Simulation summary

Crystal, Space group, experimental value, Functional, Remark, Result
strontium rhodium phosphide (SrRhP), P-6m2, -, HISS, doubtful, average electron speed at the Fermi level 4.560 10⁵ m/s
Hf2SnSSe5, Cm, -, HSE06+D3(BJ), -, computed E_g 0.4 eV
In3AlN3Sb, Pmm2, -, LDA, -, volume per atom 17 Å³/atom
magnesium selenide (MgSe), Pmmn, "MgSe (zinc blende, F-43m): band gap = 4.05 eV (300 K)", WC, -, computed smallest direct gap 2.424 eV
NiSn intermetallic, Pmmn, -, HSE03, without LO-TO splitting, highest optical phonon frequency at Γ 227 cm⁻¹
Cd5S2Se2Te, I-4m2, -, HSE06, doubtful, reciprocal of the direction-averaged inverse hole effective mass 0.338 m₀
ZnGeS3, R-3, -, r²SCAN, -, computed smallest direct gap 1.470 eV
Ga3Al2N4P, Cm, -, TASK, -, reciprocal of the direction-averaged inverse hole effective mass 0.386 m₀
Zn2CdHg3O6, P1, -, PBEsol, -, volume per atom 15 Å³/atom
Pt3Ag, P-6m2, -, HSE06, -, density of states N(E) averaged over approximately E_F ± 0.2 eV 0.732 states/eV per atom; average electron speed at the Fermi level 6.318 10⁵ m/s
Nb4V2CN5, P3m1, -, r²SCAN, -, ΔH_f -1.1 eV per atom
lutetium copper gallium sulfide (LuCu2GaS4), I-4, -, PET-OMat-S (machine-learned potential), -, volume per atom 21 Å³/atom